Compound, System, Theory, Remark, Smallest-magnitude principal value of the ⁶⁹Ga hyperfine tensor [MHz], Middle principal value of A(⁶⁹Ga) by magnitude [MHz], Largest-magnitude principal value of the ⁶⁹Ga hyperfine tensor [MHz]
α-GaN, "rhenium replacing gallium (Re_Ga), charge +2, spin 1, about C3v symmetry, nucleus: Ga with 4 N at 1.92 to 2.02 Å, 3.25 Å from the atom with the most spin, mean of 6 alike", HSE06, the isotropic part lacks core polarization, 33.4, 33.4, 43.3